Task: estimate the PBEsol result for Sc2ZnAl3 [R-3m, rhombohedral] ((0001)-plane biaxial strain: +1.5%).
Answer: electronic DOS in a window of about ±0.2 eV centered on the Fermi energy 0.736 states/eV per atom, ΔE vs. the undeformed cell 5.105 meV atom⁻¹ and average in-plane stress (tensile positive) 3.012 GPa

Task: estimate the r2SCAN0 result for strontium metavanadate (SrV2O6) [C2/m, monoclinic] ((010)-plane biaxial strain: +0.8%).
Answer: calculated lowest direct bandgap 5.194 eV

Q: What does r2SCAN give for ordered SnSe0.25Te0.75 [Pmmm, orthorhombic]?
A: The density ρ is 6.267 g/cc, the ⟨dNN⟩ is 3.107 Å, the length of lattice vector a is 4.435 Å, the unit-cell edge length b is 6.309 Å, the lattice parameter c is 8.870 Å and the Sn-site bond length averaged over the 6 nearest neighbours is 3.143 Å.

Task: estimate the r2SCAN result for ordered Sr1.75Ca0.25As [R3m, rhombohedral] (remark: without LO-TO splitting).
Answer: highest optical phonon frequency at Γ 183 1/cm

Q: What does HSE12 give for LaYGaZn [F-43m, cubic] (cell parameters taken from LaYGaAl)?
A: The calculated energy gap is 0.00 eV.

Q: What does vdW-DF-cx give for Sr2SI2 [R-3m, rhombohedral] (remark: without LO-TO splitting)?
A: The highest optical phonon frequency at Γ is 221 1/cm.

Q: What does PET-OMat-S (machine-learned potential) give for V3Mn [P4/mmm, tetragonal]?
A: The frequency of the lowest Γ-point optical mode (negative values denote imaginary frequencies) is 174.2 1/cm.

Q: What does PET-OMAD-S (machine-learned potential) give for 9R copper (remark: without LO-TO splitting)?
A: The highest optical phonon frequency at Γ is 227 1/cm.

Task: estimate the MACE-MPA-0 (machine-learned potential) result for RuAl5 [P-62m, hexagonal].
Answer: K0 131 GPa

Task: estimate the MACE-MPA-0 (machine-learned potential) result for Sc3NiAl3Si2 [P-62m].
Answer: formation energy -0.75 eV per atom

Task: estimate the r2SCAN result for Ir4PdAuZn6 [I4/mmm, tetragonal] (uniaxially strained by +2% along [001], zero transverse strain).
Answer: calculated energy gap 0.00 eV

Task: estimate the PBEsol+DMFT result for LuAlNb2O8 [Cm, monoclinic].
Answer: largest screened d-shell local moment in the paramagnetic phase 0.000 μB and highest instantaneous on-site magnetic moment of the d electrons 1.372 μB

Task: estimate the optB86b-vdW result for CdVPd2 [P4/mmm, tetragonal] (cell parameters taken from MgVPd2).
Answer: electronic DOS in a window of about ±0.2 eV centered on the Fermi energy 0.772 states/eV per atom and mean Fermi velocity ⟨vF⟩ 3.770 10⁵ m/s

Task: estimate the WC result for Cs3Au2Cl [Immm, orthorhombic].
Answer: calculated lowest direct bandgap 2.769 eV

Task: estimate the r2SCAN result for ordered In0.25Al0.75P [Pmm2, orthorhombic] (cell parameters taken from InAl3As4).
Answer: frequency of the lowest Γ-point optical mode (negative values denote imaginary frequencies) 89.98 1/cm

Q: What does HSE06 give for CaMgPH [R-3m] (+2% biaxial strain in the (11-20) plane, other dimensions held)?
A: The frequency of the lowest Γ-point optical mode (negative values denote imaginary frequencies) is 112.5 1/cm.

Q: What does PET-OMat-S (machine-learned potential) give for La3RhAl3Sn2 [P-62m]?
A: The formation energy is -0.72 eV per atom.

Q: What does PET-MAD-S 1.6 (machine-learned potential) give for MgSn5 [P-62m, hexagonal] (+0.75% uniaxial strain parallel to [0001]) (remark: without LO-TO splitting)?
A: The highest optical phonon frequency at Γ is 151 1/cm.

Q: What does HSE06 give for YbCd2Sb2 [P-3m1]?
A: The average volume per atom is 29.1 Å^3/atom.

Task: estimate the r2SCAN result for CaSb [P63/mmc].
Answer: average volume per atom 32.6 Å^3/atom

Task: estimate the PET-OMat-S (machine-learned potential) result for Ta4Cr3 [P6/mmm, hexagonal] (uniaxially strained by +3.6% along [0001], zero transverse strain).
Answer: ΔE vs. the undeformed cell 21.44 meV atom⁻¹ and uniaxial stress (+ tensile, − compressive) 11.31 GPa

Task: estimate the r2SCAN result for MgAgAs-type LuNiSb.
Answer: calculated lowest direct bandgap 1.287 eV

Q: What does PET-MAD-S 1.6 (machine-learned potential) give for AuCuGa2O4 [P-6m2, hexagonal]?
A: The frequency of the lowest Γ-point optical mode (negative values denote imaginary frequencies) is 52.13 1/cm, the directionally averaged lattice thermal conductivity κL at room temperature is 16.90 W m⁻¹ K⁻¹, the phonon thermal conductivity perpendicular to the c-axis at room temperature is 18.33 W m⁻¹ K⁻¹, the lattice thermal conductivity parallel to c (300 K) is 14.05 W m⁻¹ K⁻¹ and the average κL at room temperature (isotopically pure) is 17.09 W m⁻¹ K⁻¹.

Task: estimate the PET-OMAD-S (machine-learned potential) result for CaLu2O4 [Cmcm].
Answer: frequency of the lowest Γ-point optical mode (negative values denote imaginary frequencies) 43.14 1/cm, directionally averaged lattice thermal conductivity κL at room temperature 2.153 W m⁻¹ K⁻¹ and average κL at room temperature (isotopically pure) 2.155 W m⁻¹ K⁻¹

Q: What does r2SCAN give for PbZnSn2Sb4 [I-4] (at 4.5 GPa)?
A: The length of lattice vector a is 6.456 Å, the lattice parameter c is 12.60 Å, the density ρ is 6.303 g/cc, the ⟨dNN⟩ is 2.680 Å and the Pb-site bond length averaged over the 4 nearest neighbours is 2.965 Å.

Task: estimate the r2SCAN result for LaPdGa [P-6m2, hexagonal].
Answer: average volume per atom 23.0 Å^3/atom

Q: What does PET-OMAD-S (machine-learned potential) give for Al2Ga3Sb2As3 [Cm]?
A: The formation energy is -0.25 eV per atom.

Task: estimate the HSE06+D3 result for C3IN [P2_1/m, monoclinic].
Answer: calculated lowest direct bandgap 4.439 eV

Task: estimate the evGW0@r2SCAN result for BeCdO2 [I-42d, tetragonal] (12 GPa).
Answer: calculated energy gap 3.47 eV

Task: estimate the PBEsol result for Sr2Mg2CdAgSn4 [C222, orthorhombic].
Answer: average volume per atom 26.6 Å^3/atom

Task: estimate the PBEsol result for Ge3TiO8 [P2/m].
Answer: shear modulus (VRH average) 127.0 GPa, Young's modulus (Voigt–Reuss–Hill average) 321.3 GPa, Poisson's ratio from the Hill-averaged bulk and shear moduli 0.265, longitudinal sound velocity vl (polycrystalline) 8.399 km/s and polycrystalline transverse sound velocity 4.748 km/s

Task: estimate the r2SCAN result for Au2InZn3 [P-4m2].
Answer: density ρ 10.01 g/cc, ⟨dNN⟩ 2.651 Å, length of lattice vector a 4.421 Å, lattice parameter c 5.981 Å and mean first-shell distance ⟨R⟩ for the Zn site 2.795 Å